crystal; symmetry; functional; remark; enthalpy of mixing ΔH_mix from the Fm-3m end members CaPo and CaTe [meV/atom]
Ca4Po3Te; Pm-3m; HSE06; doubtful: it includes the strain energy of another functional's geometry; 4.092
Ca4PoTe3; Pm-3m; revTPSS; -; 3.960